| Crystal | Space group | System | Method | Remark | Result |
|---|---|---|---|---|---|
| surface reaction Ru(CO)₄(ad) → Ru(CO)₃(ad) + CO(ad) on Al-terminated RuAl(100) after deposition of 14.9 Al atoms/nm² | - | lateral cell area: 1.07 nm² | rev-vdW-DF2 | this method missed its lab check on clean surfaces' barriers; the layer is metastable; the clean surface's value is doubtful | E_TS(covered) − E_TS(clean), both relative to the gas phase -0.08 eV |
| first transition state in the aqueous cleavage of the Si-C bond of Si(OH)2F-CH2SiH3 (a cluster model of SiC or SiCO) by two HF | - | 3 further explicit waters, etchant at 1 mol/L, its parts already together, associative path; at this point: Si-F forms | ωB97M-V/SMD//B3LYP-D4 | - | WBI(Si–C_leaving) 0.78; IAO atomic charge at the Si centre 1.88 e; IAO charge q(C) of the leaving atom -1.13 e; Si-F Wiberg bond order (forming bond) 0.17 |
| wurtzite AlN | P6₃mc, no. 186 | aluminum-site vacancy paired with substitutional magnesium on the aluminum site, overall spin moment 2 μB when the defect charge is -2, 1 μB when it is -3 | DD-r2SCAN | the pair isn't bound at some charges | configuration-coordinate difference ΔQ between the q = -2 and q = -3 equilibrium geometries 1.24 amu^½ Å; ΔR_max between charge states -2 and -3 0.14 angstrom |
| amorphous Ga-Zn oxide (Ga:Zn = 2:1) | - | O atom (bonded to 2 Ga and 1 Zn; 2.82 Å from the defect) at interstitial H (charge -1; as H on metal; nearest metals Ga at 1.6 Å, Zn at 1.8 Å, Ga at 2.9 Å, Ga at 3.2 Å and Zn at 3.2 Å) | HSE06 on r2SCAN geometries | such values missed their lab check; a learned potential made the glass; usually not the lowest form at this charge | ¹⁷O C_Q 5.28 MHz |
| bilayer MoSSe along the AbA BcB → AbA CaC sliding path (bottom layer S-Mo-Se, top layer Se-Mo-S, read upward) | - | biaxially strained by -4%, stacking written from the bottom layer up, anion sites capitalized | r2SCAN+rVV10 | not checked against measurements | shear domain wall energy (Frenkel-Kontorova model) 0.891 eV/nm; tensile-type domain boundary energy (Frenkel-Kontorova) 1.426 eV/nm; tensile domain wall width (Frenkel-Kontorova model) 8.28 nm |
| thermal ALD of Pt on Pt(111) from Pt(MeCp)(CH3)3, then NH3, then H2 | - | doses: 10 Pa for 2 s then 100 Pa for 10 s then 100 Pa for 10 s, with 5 s purges | a mean-field microkinetic model on optB88-vdW//rev-vdW-DF2 (worse than guessing on published processes) | this model missed its lab check; the model has no sink for the precursor's carbon, so any that stays limits growth; no growth of Pt, with solid C favoured; that may be false, as this functional puts deposition too far uphill | net Pt deposition per ALD cycle at 100 °C 0.055 atoms/nm²; net Pt deposition per ALD cycle at 300 °C 0.00 atoms/nm² |
| C_i near the nitrided SiO₂/4H-SiC(112̄0) interface | - | 7.3 Å into the 4H-SiC from interface 2, bonded to 1 C + 2 Si at charge +2, bonded to 1 C + 3 Si at charge -2, Fermi level at the VBM of 4H-SiC, against graphite | HISS | one site in one model; not checked against measurements | formation energy for a defect charge of +2 3.84 eV; formation energy for a defect charge of +1 4.85 eV; formation energy for a defect charge of 0 6.58 eV; formation energy for a defect charge of -1 9.72 eV; formation energy for a defect charge of -2 13.02 eV |
| periclase (MgO) | - | hydrogen interstitial paired with substitutional titanium on the magnesium site, charge -1, spin 1, about C3v symmetry, nucleus: O with 5 Mg at 1.95 to 2.25 Å, 1 H at 2.10 Å and 1 Ti at 2.24 Å, 2.24 Å from the atom with the most spin, mean of 3 alike | DD-PBE0 on HSE06 geometries | - | ¹⁷O isotropic hyperfine coupling constant 0.86 MHz; ¹⁷O anisotropic HFCC A_aniso (A∥ = A_iso + 2A_aniso) 1.59 MHz; quadrupolar coupling constant χ of oxygen-17 1.36 MHz; Voronoi spin population of the atom 0.040 electrons |
| m-ZrO₂ | - | substitutional beryllium on the zirconium site, charge -1, spin 1/2, about C1 symmetry, nucleus: Zr with 7 O at 2.03 to 2.38 Å, 2.12 Å from the atom with the most spin | HSE06 | this charge is never the stable one; the isotropic part is numerically unsure by about 3 MHz; the isotropic part lacks core polarization | ⁹¹Zr principal hyperfine coupling constant of smallest magnitude 18.9 MHz; A(⁹¹Zr) principal value (middle in magnitude) 21.5 MHz; A(⁹¹Zr) principal value (largest in magnitude) 22.6 MHz |
| one substitutional platinum atom on the molybdenum sublattice 1.2 Å below the hexagonal MoSi₂(101̄1) surface terminated by silicon | - | - | rev-vdW-DF2 | this method missed its lab check on pure metals | substitution energy E_sub (Pt on the Mo site, elemental solid reference states) 0.08 eV; energy of the impurity at this site relative to the same kind of site 4.6 Å deep (negative means more stable here) -1.13 eV |
| O₃ on an otherwise clean Au(111) surface | - | adsorbed as the whole molecule, 0.86 per square nanometre | r2SCAN+rVV10 | the real surface's reconstruction is left out | closest bonding distance of adsorbate O to surface Au 2.19 angstrom; largest O-O bond length change upon adsorption 0.132 angstrom |
| clean GaP(110) | - | etch step (*Br)2(*PH)GaBr → the surface without it + GaBr3(g) (GaBr3 leaving; once the site has reacted with 3 HBr), A = 1.25 nm² per surface cell | RPBE//r2SCAN+rVV10 | not checked against measurements; no saddle was found | kinetic barrier 0.29 eV |